Computed values

interstitial H near the interface of Al2O3 on In-terminated InP(001) (9.1 Å into the InP from interface 1, the upper cation-terminated (001) face of InP against Al2O3, bonded to 1 P at charge +1, bonded to 1 In at charge -1) was studied in hybrid DFT (HSE06) (remark: one site in one model; its depth differs with its charge; this method missed its lab check), where its trap energy ET − EV for the +1/-1 transition, with respect to the InP valence band equals 1.27 eV, its thermodynamic transition level (+1/-1), energy below the conduction band edge of InP equals 0.05 eV, its +1/-1 trap level above the valence band edge of amorphous Al2O3 equals 3.07 eV and its energy from the +1/-1 transition level up to the amorphous Al2O3 CBM equals 2.37 eV.